HSE06-D3(BJ)//r2SCAN+rVV10 run on NH₂/NH-terminated β-Si₃N₄(0001) (6.0 NH₂/nm², 6.0 NH/nm²), etch step (*N)2(*NH)Si(CH3) + HCl(g) → (*N)2(*NH)SiCl + CH4(g) (HCl replacing CH3), 1.50 nm² cell (remark: not checked against measurements) finished: reaction energy ΔE_r (free reactants → free products) = -1.27 eV, E(adsorbed products) − E(separated reactants) = -1.42 eV, E_des of the gaseous product = 0.15 eV
r2SCAN meta-GGA run on oxygen-vacancy–nitrogen complex near the interface of an amorphous HfO₂ film on amorphous In₃GaZn₂O₈, 0.5 Å into the amorphous In3GaZn2O8 from interface 2 (remark: one site in one model; shallow levels aren't counted; the defect moves or rebonds away from this site; includes a wider rearrangement of the stack; a more oxidized form may be more stable) finished: equilibrium trap charge state with E_F at E_v of a-In₃GaZn₂O₈ = 5 e
DD-PBE0 on HSE06 geometries run on 4H-SiC (space group P63mc), Au on Si's site, 4H polytype, charge -1, spin 1, on the hexagonal site of Si, about Cs symmetry, nucleus: C with 4 Si at 1.87 to 1.89 Å, 4.78 Å from the atom with the most spin, mean of 2 alike (remark: the ground state is unsure) finished: isotropic ¹³C hyperfine coupling constant = 8.44 MHz, b(¹³C) (where A∥ = a + 2b) = 1.73 MHz, net unpaired spin inside the atomic Voronoi polyhedron = 0.032 electrons
ωB97X-D3(BJ) run on gas-phase abstraction Cu(P(CH3)3)Cp + O → Cu(P(CH2)(CH3)2)Cp + OH finished: ΔS_r(T = 298 K, P = 1 bar) = 37.8 J/(mol K), zero-point vibrational energy contribution to the heat of reaction = -14.9 kJ mol⁻¹
LAK on r2SCAN geometries run on amorphous 3:1:2 indium-gallium-zinc oxide, metal with a share of the trapped electrons at interstitial H (charge -1; with two electrons trapped on metals) (remark: such values missed their lab check; a learned potential made the glass; most sites may ionize in a larger cell; some sites include a lasting rearrangement of the glass; most sites are probably less stable than at charge +1) finished: average absolute value of e²qQ/h (C_Q) for ⁷¹Ga at 7 such sites occupied by gallium = 20.4 MHz, minimum absolute ⁷¹Ga quadrupolar coupling constant C_Q among 7 sites where that atom is Ga = 11.5 MHz, ⁷¹Ga nuclear quadrupole coupling constant C_Q (largest absolute value, 7 sites with Ga in that position) = 30.0 MHz, site-to-site variation (1σ) in the magnitude of the ⁷¹Ga nuclear quadrupole coupling constant C_Q among 7 gallium sites = 6.9 MHz
ωB97M-V/C-PCM//B3LYP-D4 run on the aqueous reaction HF + Si(OH)3(OSc(OH)2(H2O)) → Si(OH)4 + ScF(OH)2(H2O), undissociated molecules at 1 mol/L in pure water, no explicit solvent (remark: checked against only a few measurements) finished: reaction free energy at 25 °C = -39.5 kJ mol⁻¹
r2SCAN with HSE06 band edges run on HfZrO₄ (space group P2₁), interstitial Pd, an ordered alloy, in the growth that favours it most, with chemical potentials relative to the elements of 0 eV for Pd (remark: a lower state may be missing; not checked against measurements) finished: charge-state +3 formation energy (E_F at the VB maximum) = -1.26 eV, charge-state +2 formation energy (E_F at the VB maximum) = -0.03 eV, charge-state +1 formation energy (E_F at the VB maximum) = 2.50 eV, charge-state 0 formation energy (E_F at the VB maximum) = 5.28 eV, charge-state -1 formation energy (E_F at the VB maximum) = 10.05 eV, charge-state -2 formation energy (E_F at the VB maximum) = 14.01 eV
RPBE//rev-vdW-DF2 run on dissociation of adsorbed (CH₃)₃CNH₂ into adsorbed (CH₃)₃CNH and H on Mo(110) at an EtCp precoverage of 2.3 nm⁻², 1.75 nm² cell (remark: any barrier to entering the layer is left out) finished: apparent activation energy relative to the gas-phase reactant = 1.69 eV
rev-vdW-DF2 run on surface reaction W(CO)₄_ads → W(CO)₃_ads + CO_ads over W(110) (remark: this method puts whole depositions too far uphill; a ligand is bound by another atom than usual) finished: ΔE_rxn (species adsorbed separately) = -0.18 eV
ωB97M-V/SMD//B3LYP-D4 run on the aqueous cleavage of the Si-N bond of Si(NHSiH3)2(OH)-NHSiH3 (a cluster model of silicon nitride) by acid hydrolysis with H3O⁺, 3 further explicit waters, etchant at 1 mol/L, an alternative to the lowest path found, associative path (remark: this method missed its lab check; ωB97M-V's Si-N barriers are far below those from measured etch rates) finished: Gibbs free energy of activation ΔG‡ at 25 °C for the greatest climb from the reactants or any previously reached minimum = 48.2 kJ mol⁻¹
HSEsol run on bixbyite In2O3 (space group Ia-3), Mg on In's site next to Zr on In's site, in its lowest form at each charge (remark: the supercell may bias an open shell's anisotropy; not checked against measurements) finished: lowest (most negative or least positive) strain derivative of the formation energy among defect orientations, (001) biaxial tension, charge state +1, Fermi level at the valence band maximum = 7 meV/%, maximum dE_f/dε over defect orientations for biaxial tensile strain in the (001) plane, q = +1, E_F at the VBM = 95 meV/%, strain sensitivity of the defect formation energy under [110] uniaxial tensile stress, signed minimum over orientations (q = +1, Fermi level at VBM) = 0 meV/%, maximum strain derivative of the defect formation energy over orientations, uniaxial tension along [110], charge state +1, Fermi level at the VBM = 44 meV/%
harmonic transition-state theory on RPBE//rev-vdW-DF2 run on SiH₃CH₃* → SiH₂CH₃* + H* on F-precovered, Si-terminated Mo₃Si(110) (17.7 F/nm²), 1.35 nm² cell (remark: the surface itself rearranges; the layer rearranges into a higher form than its reference, and a lower one may exist; the reactant is unbound in this method, so this means little) finished: base-10 logarithm of the forward reaction rate constant in s⁻¹ at 200 °C = -22.2, base-10 logarithm of the forward reaction rate constant in s⁻¹ at 300 °C = -16.4, base-10 logarithm of the forward reaction rate constant in s⁻¹ at 400 °C = -12.3